Calculated properties

Formula & Theory & Remark & Reaction energy (each species adsorbed separately) [eV] \\
\hline
reaction Ru(EtCp)* → Ru* + (EtCp)* on Ru(10-11) & r²SCAN+rVV10//rev-vdW-DF2 & this method puts whole depositions too far uphill & -0.15 \\
CHOH* → HCO* + H* on Mo(111) & r²SCAN+rVV10//rev-vdW-DF2 & not checked against measurements & -0.97 \\